According to DFT-PBE, the Gd-Mg-Ru compound GdMg8Ru (space group P4/mmm) has a magnetic moment of 0.71 μB per atom. At the r2SCAN+U level, Pb4Fe3O8 (space group Amm2) shows a magnetic moment of 0.07 μB per atom. At the DFT-r2SCAN level, the zirconium tantalum nitride ZrTaN2 (space group P63/mmc) shows a magnetic moment of 0.00 μB per atom. At the r2SCAN+rVV10 level, SO3 (space group P21/c) shows a magnetic moment of 0.00 μB per atom.